DFT results

Ti(OiPr)4 adsorbed on bare MgO(100), adsorbed without dissociation, 0.57/nm²
functional: r2SCAN+rVV10
shortest O(adsorbate)-Mg(surface) bond length: 2.19 angstrom
shortest Ti(adsorbate)-O(surface) bond length: 1.83 angstrom
largest Δr(Ti–O) upon adsorption: 0.126 angstrom
largest Δr(C–O) upon adsorption: 0.014 angstrom